First-principles data

Formula & Space group & Case & Functional & Remark & Result & experiment \\
\hline
aluminum trihydride(11-20) & R-3c, #167 & 4.5 Å film & AM05 & doubtful: it includes the strain energy of another functional's geometry & E_surf 0.55 J m⁻² & - \\
AgLi & - & (110)-oriented film, about 13 Å thick, with Zr for the outermost Li & PBEsol & - & vacuum work function 3.47 eV & - \\
Al4Co2IrNi & Pmm2, #25 & neutral cobalt-on-nickel antisite defect, 32-atom cell & PBEsol & - & density of states within about 0.4 eV of the Fermi energy 0.466 states/eV per atom; spin polarization near the Fermi level 8.15 %; max. atomic spin moment ms 0.348 μ_B & - \\
Bi3SbTe6 & Pm, #6 & nanosheet, 1 layer & rev-vdW-DF2 & - & calculated bandgap energy 0.87 eV & - \\
S2SnTa & P6_3/mmc, #194 & - & PBEsol & - & a-axis length 3.286 Å; c-axis lattice parameter 17.43 Å & a = 3.28 Å (powder, X-ray diffraction) \\
ordered Cd0.75Hg0.25Te & Cm, #8 & - & SevenNet-l3i5 (machine-learned potential) & - & volume per atom 36.6 Å3/atom & - \\
TiO2-II & Pbcn & Nb substituting for Ti, 25% Nb & PBE & - & total spin magnetic moment of the cell 1 μ_B; max. atomic spin moment ms 0.334 μ_B & - \\
ordered Hf0.25Zr0.25Ti0.5SiGe & P2, #3 & - & MS2 & - & density of states within about 0.4 eV of the Fermi energy 0.341 states/eV per atom & - \\